First-principles data

- Cr3V16O20 in C2/m: r²SCAN+U net magnetization 0.05 μB/atom
- CsCuCd₂Se₃ in Ama2, #40: DFT-HSE06 net magnetization 0.00 μB/atom
- K₂PdS₆ in P4₂/m, #84: r²SCAN+rVV10 net magnetization 0.00 μB/atom
- Cs₂Pt₂B in I4/mmm, #139: DFT-r2SCAN net magnetization 0.00 μB/atom
- Fe4Co3Ge in R-3m: DFT-PBE net magnetization 1.82 μB/atom
- Ca2SiB2O7 in P-421m: DFT-r2SCAN net magnetization 0.00 μB/atom
- Cs₂Mn₄SnTe₃ in Amm2, #38: DFT-r2SCAN net magnetization 0.00 μB/atom
- YCuSi in P6̄2m, #189: DFT-PBE net magnetization 0.00 μB/atom
- hafnium dodecaboride in Fm3̄m, #225: DFT-PBE net magnetization 0.00 μB/atom
- CsHgAs in P6₃/mmc, #194: HSEsol net magnetization 0.00 μB/atom
- Ra2CdAs2 in Pnma: r²SCAN+rVV10 net magnetization 0.00 μB/atom
- BPS₃ in P2₁3, #198: DFT-r2SCAN net magnetization 0.00 μB/atom
- LaThN2Cl in P3m1: r²SCANh net magnetization 0.00 μB/atom
- Ca₃Rh₅As in R3̄m, #166: r²SCAN+rVV10 net magnetization 0.00 μB/atom
- Cs₃ReO₅ in Cmcm, #63: r²SCAN+rVV10 net magnetization 0.00 μB/atom
- PbBiCu4FeS6 in Pmc21: DFT-r2SCAN net magnetization 0.00 μB/atom